Task: estimate the DD-RSH-CAM result for ScGaCO (R-3m).
Answer: computed energy gap 1.61 eV